First-principles data

Compound; Space group; Method; Result
ZrTi4Fe5; P4/mmm; DFT (r2SCAN); "volume-normalised absorption cross-section of a small spherical particle in water over 400–700 nm 12 μm²/μm³; volume-normalised absorption cross-section of a small spherical particle in water over 700–1350 nm 6.4 μm²/μm³"
Ba3CaAg2; C2/m; DFT (r2SCAN); "μ_0M_s 0.028 T; degree of spin polarisation at the Fermi energy -8 %"
TaHTeSe; R3m; r2SCAN+rVV10; "Ta 5d electron count per atom (filled states) 4.0; H 1s electron count per atom (filled states) 1.1; VBM-referenced center of mass of the occupied H 1s partial DOS -6.01 eV; Te 5s electron count per atom (filled states) 1.8; VBM-referenced center of mass of the occupied Te 5s partial DOS -10.81 eV; Te 5p electron count per atom (filled states) 4.1"
InGa3N4; P3m1; DFT (r2SCAN); "Ga 4p electron count per atom (filled states) 0.9; VBM-referenced center of mass of the occupied Ga 4p partial DOS -3.48 eV; N 2p electron count per atom (filled states) 4.2; VBM-referenced center of mass of the occupied N 2p partial DOS -2.99 eV"
Cs3RbK2F6; C2/m; r2SCAN shifted to the HSE06 gap; "long-wavelength refractive index 1.48; ion-clamped dielectric constant 2.19; index of refraction n for 589 nm light 1.49; static electronic birefringence 0.004; birefringence at a wavelength of 589 nm 0.004; Abbe's number 82"
CaRh3O4; Pm-3n; DFT (r2SCAN); "elastic constant C11 328 GPa; elastic constant C12 156 GPa; elastic constant C44 64.1 GPa"
Sr2YOsO6; P21/c; r2SCAN shifted to the HSE06 gap; "theoretical energy difference ΔE (absorption onset minus band gap) 0.63 eV; direct absorption onset at α = 10 μm⁻¹ 2.98 eV; direct absorption coefficient at 589 nm 0.00 per μm; ideal solar conversion efficiency of a 0.5 micron thick PV cell without phonon-assisted absorption 6.1 %"
C24H16Cl4I2N4O4Ru2; P-1; r2SCAN+rVV10; "⟨q_Bader⟩(N) -1.30 e; ⟨q_Bader⟩(H) 0.10 e; ⟨q_Bader⟩(Ru) 1.21 e; ⟨q_Bader⟩(C) 0.34 e; ⟨q_Bader⟩(O) -1.19 e; ⟨q_Bader⟩(I) -0.05 e"
Ba5GeBi2; Pnma; r2SCAN+rVV10; average volume per atom 41.8 Å3/atom
Ag2TeS3; C2/c; DFT (r2SCAN); D(E_F) 0.033 per eV per atom
MgPd2Sb; P4/mmm; DFT (r2SCAN); "lightness (L*) 76; CIELAB a* (+ red, − green) 7; color parameter b* 6; colour coordinate C* (CIELAB) 9"
Ca(H2PO2)2 (calcium hypophosphite); C2/c; r2SCAN+rVV10 shifted to the HSE06 gap; "direct absorption onset at α = 1 μm⁻¹ 7.31 eV; theoretical energy difference ΔE (absorption onset minus band gap) 0.18 eV; direct absorption onset at α = 10 μm⁻¹ 7.72 eV; direct absorption coefficient at 589 nm 0.00 per μm; ideal solar conversion efficiency of a 0.5 micron thick PV cell without phonon-assisted absorption 0.0 %"
RbReCl4; Cmcm; hybrid DFT (HSE06); theoretical band gap 1.64 eV
IrAg2Sn8; P-1; DFT (r2SCAN); "NN Ir–Sn separation 2.71 Å; NN Ag–Sn separation 2.79 Å"
Zr2Rh2Au; P4/mbm; DFT (r2SCAN); "⟨q_Bader⟩(Zr) 1.70 e; ⟨q_Bader⟩(Rh) -1.28 e; ⟨q_Bader⟩(Au) -0.84 e"
Ca5Y3Mn3Ti5O24; P1; r2SCAN+U; "⟨q_Bader⟩(Ca) 1.60 e; ⟨q_Bader⟩(Y) 2.24 e; ⟨q_Bader⟩(Mn) 1.82 e; ⟨q_Bader⟩(Ti) 2.37 e; ⟨q_Bader⟩(O) -1.33 e"
Tl3OsF8; P63mc; r2SCAN shifted to the HSE06 gap; "ordinary refractive index at 589 nm 1.78; refractive index for 589 nm light polarised parallel to the c-axis 1.88"
Y8CuAl2; C2/m; DFT (r2SCAN); "elastic constant C11 62.5 GPa; elastic constant C12 38.5 GPa; elastic constant C13 31.0 GPa; elastic constant C22 91.0 GPa; elastic constant C23 36.8 GPa; elastic constant C33 72.9 GPa"
Hg2SICl; C2/m; hybrid DFT (HSE06); theoretical band gap 2.10 eV
GdMnSbO6; P312; r2SCAN+U; electron band mass 8.70 m₀
Na3Sc2TcO6; C2/m; DFT (r2SCAN); "energy above hull (E_hull) 66 meV per atom; energy of cohesion 5.46 eV atom⁻¹; density ρ 4.29 g/cm^3"
Y2Pd3CuSi4; P-4m2; DFT (r2SCAN); average volume per atom 16.8 Å3/atom
La10Al5Br4; I4/mcm; r2SCAN+rVV10; "Drude plasma frequency 1.32 eV; rms band velocity at the Fermi level 2.02 ×10⁵ m/s; ρ·λ 61.8 ×10⁻¹⁶ Ω m²; smallest principal plasma frequency 0.95 eV; maximum plasma frequency 1.48 eV; product of bulk resistivity and mean free path (ρ_0λ) along the optimal axis 50.8 ×10⁻¹⁶ Ω m²"
VCoPt; Cmcm; DFT (r2SCAN); net magnetization 0.00 μ_B/atom
C18H30Ni2O24Zn; C2; r2SCAN+U+rVV10; "⟨q_Bader⟩(Zn) 1.45 e; ⟨q_Bader⟩(Ni) 1.42 e; ⟨q_Bader⟩(H) 0.53 e; ⟨q_Bader⟩(C) 0.56 e; ⟨q_Bader⟩(O) -1.26 e"
Ni5ZnGa4; P4/mmm; DFT (r2SCAN); "average QTAIM atomic volume of Ni 12.0 Å³; average QTAIM atomic volume of Zn 11.4 Å³; average QTAIM atomic volume of Ga 11.7 Å³"
K2Na2SeS; P4mm; r2SCAN + SOC; "SOC-induced valence-band spin splitting 0.00 meV; conduction-band spin splitting 0.00 meV"
Nb4AgAu5; P4/mmm; DFT (r2SCAN); "average QTAIM atomic volume of Nb 14.5 Å³; average QTAIM atomic volume of Ag 16.3 Å³; average QTAIM atomic volume of Au 19.9 Å³"
YPS; P4/nmm; DFT (r2SCAN); E_f -1.74 eV atom⁻¹
Ba2HoUO6; I4/m; r2SCAN+U; E_f -3.62 eV atom⁻¹
Sr2Cr2F10·H2O; Cmce; r2SCAN+U; E_f -3.16 eV atom⁻¹
Y4PtSeS2; P2/m; DFT (r2SCAN); maximum ρλ over the transport axes 27.2 ×10⁻¹⁶ Ω m²